Mo in Im-3m, pair of substitutional Si and Cl atoms on the Mo sublattice, separated by 3.25 Å, their lattice sites by 3.15 Å, 2 host atoms adjacent to both, 108-site supercell; r²SCAN; V_rel(pair) − ΣV_rel(isolated defects) 0.4 Å³; largest shift in position of any host atom 0.08 Å; partial charge on silicon from Bader analysis -0.56 e; shortest Si-Mo interatomic distance 2.69 Å; displacement of Si from the ideal lattice site 0.08 Å; partial charge on chlorine from Bader analysis -0.79 e
Ir in Fm-3m, fluorine-oxygen complex with each atom occupying its own iridium vacancy in an off-centre position, 108-site supercell, r = 2.69 Å, lattice-site spacing 3.85 Å, 2 shared neighbours of the host, F with 3 Ir neighbours, O with 3 Ir neighbours; r²SCAN; V_rel(pair) − ΣV_rel(isolated defects) 1.2 Å³; largest shift in position of any host atom 0.19 Å; partial charge on fluorine from Bader analysis -0.65 e; shortest F-Ir interatomic distance 2.23 Å; displacement of F from the ideal lattice site 0.74 Å; partial charge on oxygen from Bader analysis -0.81 e